DFT results

Crystal & Space group & Case & Theory & Mean nearest-neighbour distance [Å] & Slab thickness between the outermost nuclei [Å] & Smallest interatomic separation [Å] \\
\hline
(010) orthorhombic MgY3Ir3Zn2 surface & #38 & 18.3 Å thick film & r2SCAN & 2.710 & 17.15 & 2.558 \\